Calculations on oxygen vacancy in amorphous In–Ti–O (In:Ti = 5:1) (15 sampled sites that can trap electrons, Fermi level at the conduction band minimum) with HSE06 (relaxed in HSE06) (remark: a learned potential made the glass; not checked against measurements; single trapped electrons weren't searched, and may be lower in hybrids) yield a fraction of sites where charge state +2 has the lowest formation energy of 80 % and a fraction of sites where charge state 0 has the lowest formation energy of 20 %.

With LAK on r2SCAN geometries, we obtain for an O atom (bonded to 2 Ga and 1 Zn; 2.96 Å from the defect) at an O vacancy (charge 0; the missing O was bonded to 2 Ga and 1 Zn; nearest metals Ga at 1.6 Å, Zn at 1.7 Å, Ga at 2.8 Å, Zn at 3.0 Å and Ga at 3.2 Å) in a-GaZnO (Ga:Zn = 1:1) (remark: such values missed their lab check; a learned potential made the glass) a C_Q(¹⁷O) of 4.75 MHz.

Calculations on the third transition state in the aqueous cleavage of the Si-O bond of Si(OSiH3)2(OH)-OH (a cluster model of SiO2) by HF2⁻ with NH4⁺ (3 further explicit waters, etchant at 1 mol/L, its parts already together, associative path; at this point: Si-O breaks) with ωB97M-V/SMD//B3LYP-D4 yield a Si(central)–O(leaving) Wiberg index of 0.23, an IAO partial charge of the central Si of 1.94 e and an IAO charge on the leaving O of -0.74 e.

With RPBE//r2SCAN+rVV10, we obtain for the removal of one surface atom as Al(g) on N adsorbed on clean Al(100), coverage 12.6 nm⁻² (1.27 nm² cell) (remark: not checked against measurements; a rebuilt layer, which a real surface needn't reach; an upper bound) a lowest-energy removal cost among the sites examined, any ligands taken off the surface of 3.04 eV.

Calculations on gaseous NI (name: nitrogen monoiodide) with binary-encounter-Bethe (BEB) theory on G0W0 levels//ωB97X-D3(BJ) (remark: not checked against measurements) yield a σ_ion (total, electron impact, 100 eV) of 6.37 Å², a σ_ion (total, electron impact, 200 eV) of 4.86 Å², a σ_ion (total, electron impact, 500 eV) of 2.77 Å² and a σ_ion (total, electron impact, 1000 eV) of 1.65 Å².

With DD-PBE0 on HSE06 geometries, we obtain for Hf-site Sc in HfO2 [Pca2_1, No. 29] (charge 0, spin 1/2, about C1 symmetry, nucleus: Hf with 7 O at 2.03 to 2.25 Å, 2.25 Å from the atom with the most spin) (remark: a lower, rearranged state exists; the electron may be partly the host's own) a spin density integrated over the atom's Voronoi cell of -0.011 electrons.

Calculations on N2H4(ads) → NH2NH(ads) + H(ads) on Mo(321) at a N(CH3)2 precoverage of 3.6 nm⁻² (1.11 nm² cell) with r2SCAN+rVV10//rev-vdW-DF2 (remark: the same calculation in rev-vdW-DF2 missed its lab check on clean surfaces' barriers; any barrier to entering the layer is left out) yield an apparent activation energy relative to the gas-phase reactant of -0.86 eV.

With r2SCAN+rVV10, we obtain for F adsorbed on clean Pd(111), coverage 22.9 nm⁻² (0.79 nm² cell) (remark: a rebuilt layer, which a real surface needn't reach; from a provisional projection; r2SCAN+rVV10's magnetism here may be an artefact) a pre-modification mean ICOHP of intact back bonds to Pd for lifted surface Pd coordinated by 4 added F of -0.96 eV and a bond-averaged ICOHP of the back bonds to Pd left intact by the modification (modified surface, outwardly displaced surface Pd bound to 4 added F) of -0.71 eV.